Simulation summary

HSE06 defect energies in mass-action equilibrium predicts that GaSe grown in a hydrogen ambient (10^−2.5 bar, 900 °C, anion share 0.84) with Cd at a doping level of 10^17.56 cm⁻³ has a log10 hole carrier concentration (cm-3) of 16.08 and a base-10 logarithm of the compensating charge per cubic centimeter of 15.56.